Computed values

a-Ge₃₇Si₃₁Te₃₂ / r²SCAN with HSE06's shift (remark: a learned potential made the glass; this method failed a lab check: Tauc gap, between like materials) / calculated Tauc gap: 0.491 eV
a-Hf₃₃.₃₃O₆₆.₆₇ (at.%), Cl atom occupying an O site / HSE06 (remark: this method missed its lab check; a learned potential made the glass; only 3 of 6 sites gave a value) / standard deviation over sites of the vertical level above valence band (charge 0 to +1): 0.42 eV / standard deviation over sites of the vertical level above valence band (charge -1 to 0): 0.40 eV
a-InGaZnO₄, Sr_In, site-to-site average / HSE06 (remark: this method missed its lab check; a learned potential made the glass; only 1 of 6 sites gave a value) / vertical level above valence band (charge -1 to 0): 0.18 eV / vertical level below conduction band (charge -1 to 0): 2.59 eV
a-Hf₁₆.₆₇Si₁₆.₆₇O₆₆.₆₇ (at.%), Si on the Hf site, arithmetic mean over sites / HSE06 (remark: this method failed its lab check; a learned potential made the glass) / transition level above valence band (0/-2): 5.22 eV / transition level below conduction band (0/-2): 0.72 eV